First-principles data

1. 2-cation-layer free-standing (001) slab of C2/m θ-Al₂O₃, bare slab, Miller indices for a 11.8 × 2.9 × 5.6 Å cell: r²SCAN+rVV10 (remark: not checked against measurements) energy of the crystal that it was cut from relative to the bulk α (corundum, R-3c) phase 76.9 meV per cation